Calculated properties

With r2SCAN+rVV10, we obtain for a gain peak (mostly the Si-H stretch of SiH bonded to three Si) in the infrared difference spectrum (after less before, reacting groups only, field normal to the surface, 20 cm-1 line width) of the step SiH3CH3(g) → SiH2CH3* + H* (at two bonded surface atoms (bare Si and bare Si)) on otherwise hydrogen-terminated Si(110) surface (1.3 nm² cell) (remark: not checked against measurements; this method's intensities are noisy on Si and Ge, and weak ones by twofold or more; the product may have lower forms) an infrared intensity gained (per cell, as that of one line of the same height) of 14 km/mol.

Calculations on an antipolar Pbca HfO2 (010) slab in vacuum (5 cation layers) (indexed on a 10.0 × 5.2 × 5.0 Å cell, bare) with r2SCAN+rVV10 (remark: this method missed its lab check) yield a change from the bulk in the spacing between cation layers 1 and 2 (counted from the surface, mean of both faces) of -4.2 % and a change from the bulk in the spacing between cation layers 2 and 3 (counted from the surface, mean of both faces) of 0.7 %.

With PBEsol ΔSCF on r2SCAN+rVV10 geometries, we obtain for a surface Ga atom (bonded to 4 O, and to O of the adsorbate; 2.6 Å below the adsorbate-free surface's top heavy atom) beside intact adsorbed EtOH on amorphous InGaZnO4 with 6.9 OH groups/nm² (coverage 0.86 per nm²) (remark: its lab check passed, but had no case like this; one small patch, and a learned potential made the glass; the surface is metastable, as it has a lower form) a core-level Ga 2p3/2 binding-energy shift (relative to the substrate's own line) of 0.49 eV.

Calculations on a Si dangling bond (backed by three Si, a centre of the Pb family) near the interface of Si(110)/SiO2 interface (0.8 Å into the Si from interface 2) with TASK (remark: one site in one model; shallow levels aren't counted) yield a stable charge across the gap of Si of 0.00 e.

Calculations on the gas-phase dissociative ionization e⁻ + SnFBr3 → SnBr3⁺ + F + 2 e⁻ with B2GP-PLYP-D3(BJ)//ωB97X-D3(BJ) (remark: not checked against measurements) yield a thermochemical threshold energy at 0 K of 12.69 eV.

Calculations on Be on C's site next to O on C's site in C in Fd-3m (charge -2, Cs symmetry, atom: the defect's Be, with 1 O and 3 C as neighbours) with r²SCAN yield a single-atom (Einstein) wavenumber (stiffest axis, with all other atoms held) of 1001 cm-1, a single-atom (Einstein) wavenumber (middle axis, with all other atoms held) of 962 cm-1 and a single-atom (Einstein) wavenumber (softest axis, with all other atoms held) of 818 cm-1.

With r2SCAN+rVV10 with PBEsol's Born charges and ε∞, we obtain for a perovskite-type SrTiO3/CaTiO3 superlattice with (111) interfaces (3 and 1 cation planes in turn, stress-free, space group P1, pseudocubic axes a ≤ b ≤ c, single domain at 0 K and fixed strain) (remark: this method missed its lab check; functionals disagree over twofold along one direction; functionals disagree on how polar it is; the cell is polar, so this may be a frozen ferroelectric's response; omits the quantum motion that keeps real SrTiO3 non-polar) a lowest principal static permittivity of 129, a middle principal static permittivity of 189 and a highest principal static permittivity of 205.

With r²SCAN, we obtain for an In atom (bonded to 6 O at 2.14 to 2.36 Å) in amorphous mixed oxide of indium, gallium and zinc in the atomic proportions 1:1:2 (defect-free, quenched sample 3) (remark: such values missed their lab check, which had only other elements; a learned potential made the glass) a quadrupole coupling C_Q of ¹¹⁵In of -189 MHz and a field-gradient asymmetry η of 0.45.

Calculations on a 3-atom Sb cluster on bare tetragonal W2N(001), of the β-Mo2N type (lowest heaped or upright form) with PBEsol (remark: the surface is metastable, as it has a lower form) yield a shortest Sb-Sb distance within the cluster of 2.74 Å, a shortest distance to a surface W atom of 2.80 Å, a net Bader charge on the cluster of -0.34 e, a net Hirshfeld spin moment on the cluster of 0.3 μB and an adhesion energy against the free cluster frozen in this shape (positive if bound) of 4.20 eV.

With r2SCAN on r2SCAN+rVV10 geometries, we obtain for an F atom (bonded to Ge; accepting an H bond from O; one of 4 alike) of intact adsorbed GeF4 on hydroxyl-covered (0001) face of alpha-Al2O3 bearing 15.3 bridged OH groups per square nanometre (coverage 0.73 per nm²) a Bader charge of F (ground state) of -0.71 e, a Bader charge of F (with the core hole, counting its charge) of 0.03 e, an adsorbate's gain of Bader electrons with the core hole (which overstates the charge transfer) of 0.16 and a range of the initial-state F 1s shifts over the like atoms (highest less lowest) of 0.26 eV.

With r2SCAN on r2SCAN+rVV10 geometries, we obtain for a C atom (bonded to H, O and 2 C) of intact adsorbed AlMe2(OiPr) on amorphous Si3N4 with NH2 and NH surface densities of 4.3 and 4.3 nm⁻², respectively (coverage 0.86 per nm²) (remark: one small patch, and a learned potential made the glass; the surface is metastable, as it has a lower form) a Bader charge of C (ground state) of 0.60 e, a Bader charge of C (with the core hole, counting its charge) of -0.54 e and an adsorbate's gain of Bader electrons with the core hole (which overstates the charge transfer) of 0.09.

Calculations on gaseous IrHBr2 with r2SCAN-D4//PBE0-D3(BJ) yield an energy of the broken-symmetry singlet relative to the triplet of 19.4 kJ/mol.

Calculations on Ge12 La1 Pt4 in Im-3 (r2SCAN structure) with HSE06 yield a product ρλ of resistivity and mean free path (constant mean free path) of 17.0 ×10⁻¹⁶ Ω m².

With a collision-limit estimate on PBE0-D3(BJ), we obtain for the gas-phase reaction YCp3(thf) → YCp3 + THF (thf: tetrahydrofuran) (remark: not checked against measurements) a log10 of an upper bound on the high-pressure rate constant in s⁻¹ (200 °C) of 12.3.

Calculations on the gas-phase dissociative ionization e⁻ + HNEt2 → CH3CH2NHCH2CH2 + H⁺ + 2 e⁻ (parent molecule: diethylamine) with ωB97M-V//ωB97X-D3(BJ) yield a thermochemical threshold energy at 0 K of 17.75 eV.

With ωB97M-V//ωB97X-D3(BJ), we obtain for dissociative electron attachment to gas-phase ReOF yielding ReO⁻ + F (remark: not checked against measurements) a thermochemical threshold energy at 0 K of 4.28 eV.